Simulation summary

Within TASK, Lu substituting for Yb in Yb4As3 (space group I-43d) (1 in 16) is found to have a N(E) within ~0.4 eV of EF of 0.503 states/eV per atom.

Within r²SCAN, GaSn7Si6Ge10 (space group P1, no. 1) (middle dopant–dopant configuration) (remark: doubtful) is found to have a N(E) within ~0.4 eV of EF of 0.109 states/eV per atom and a pair association energy (negative favors association) of 0.179 eV.